Crystal & Space group & Theory & Result \\
\hline
D022 vanadium trialuminide & - & rSCAN & electronic density of states near the Fermi level (within about 0.4 eV) 0.252 states/eV per atom \\
RhFeNi2O6 & No. 146 & r2SCAN & lattice parameter along the a axis 4.985 Å; lattice constant c 13.56 Å \\